Calculated properties

We ran r2SCAN on an O atom (bonded to 1 In and 2 Ga; to 1 In, 1 Ga and 1 Zn without the defect; 3.44 Å from the defect) at interstitial H (charge -1; as a hydroxyl; nearest metals Zn at 2.4 Å, Ga at 2.5 Å, Zn at 2.6 Å, Ga at 2.6 Å and In at 3.1 Å) in amorphous In-Ga-Zn oxide (In:Ga:Zn = 1:4:1) (remark: not checked against measurements; a learned potential made the glass; metals trap two of the electrons, and in HSE06 such forms are almost never as stable as charge +1; includes a lasting rearrangement of the glass; without the cell's charged background, about 0.2 eV higher per unit of positive charge; with the core hole its sign may differ) and found that its O 1s binding energy shift in the initial-state approximation, relative to the O mean in the pristine film is -0.42 eV and its change in the atom's initial-state O 1s binding energy on introducing the defect is -0.60 eV.